DFT results

a free-standing (001) film of 6 cation layers cut from polar orthorhombic (Pca21) HfO2, polar axis c, with 4 H2O taken up on each face and 1 × (H⁺ taken off on the positive face and H⁺ added on the negative face) per 26 Å² cell by r²SCAN+rVV10 (remark: not checked against measurements) => mean cation q_Bader (cation layer 1 from the +P face) 2.66 e, mean cation q_Bader (cation layer 2 from the +P face) 2.66 e, mean cation q_Bader (cation layer 3 from the +P face) 2.66 e, mean cation q_Bader (cation layer 4 from the +P face) 2.66 e, mean cation q_Bader (cation layer 5 from the +P face) 2.66 e, mean cation q_Bader (cation layer 6 from the +P face) 2.67 e
a free-standing (001) film of 6 cation layers cut from tetragonal (P42/nmc) ZrO2, indexed on a 3.6 × 3.6 × 5.2 Å cell, 1×2 cell, bare by r²SCAN+rVV10 (remark: not checked against measurements) => layer-averaged cation Bader charge (cation layer 1 from the surface, mean of top and bottom) 2.60 e, layer-averaged cation Bader charge (cation layer 2 from the surface, mean of top and bottom) 2.67 e, layer-averaged cation Bader charge (cation layer 3 from the surface, mean of top and bottom) 2.68 e
slab model of the orthorhombic Pca21 Hf₀.₅Zr₀.₅O₂ (010) surface (free-standing, 2 cation layers), P ∥ c, alt. Hf/Zr planes, O swapped for 2 F on both sides, 2× per side per 27 Å² by r²SCAN+rVV10 (remark: not checked against measurements; it may have no barrier to the lower form; only metastable) => layer-averaged cation Bader charge (cation layer 1 from the surface, mean of top and bottom) 2.74 e
unsupported (101) slab of rutile TiO₂ (space group P42/mnm) containing 6 cation layers, double-sided adsorption, 1 H₂O per side per (2×1) cell of 50 Å² by r²SCAN+rVV10 (remark: not checked against measurements) => layer-averaged cation Bader charge (cation layer 1 from the surface, mean of top and bottom) 2.30 e, layer-averaged cation Bader charge (cation layer 2 from the surface, mean of top and bottom) 2.35 e, layer-averaged cation Bader charge (cation layer 3 from the surface, mean of top and bottom) 2.36 e
free-standing (100) film of 6 cation layers cut from body-centred tetragonal (P42/mnm) AlN, orientation given in the axes of a 5.3 × 5.3 × 3.1 Å cell, both faces clean by r²SCAN+rVV10 (remark: not checked against measurements) => layer-averaged cation Bader charge (cation layer 1 from the surface, mean of top and bottom) 2.39 e, layer-averaged cation Bader charge (cation layer 2 from the surface, mean of top and bottom) 2.42 e, layer-averaged cation Bader charge (cation layer 3 from the surface, mean of top and bottom) 2.42 e